DFT results

CH3C(CH3)N* → CH3C(CH2)N* + H* on Ni(111) was studied in r2SCAN+rVV10//rev-vdW-DF2 (remark: the same calculation in rev-vdW-DF2 missed its lab check), where its energy barrier for the surface reaction from the adsorbed initial state equals 0.87 eV.
Within optB88-vdW//rev-vdW-DF2, the surface reaction CH3CH* → CH3C* + H* on the Si-terminated MnP-type RhSi(011) surface (axes b < a < c) (remark: the same calculation in rev-vdW-DF2 missed its lab check) is found to have an energy barrier for the surface reaction from the adsorbed initial state of 1.33 eV.
Within RPBE//rev-vdW-DF2, CH3CHO* → CH3CO* + H* on Ir(111) (remark: the saddle is mainly another motion than the bond's breaking; the reactant is unbound in this method, so this means little) is found to have an energy barrier for the surface reaction from the adsorbed initial state of 0.05 eV.
Within RPBE//rev-vdW-DF2, the reaction BN(C(CH3)(NCH(CH3)2))(CH(CH3)2)* → iPr-amd* + B* on Cu(111) (iPr-amd: N,N'-diisopropylacetamidinate) is found to have an energy barrier for the surface reaction from the adsorbed initial state of 2.48 eV.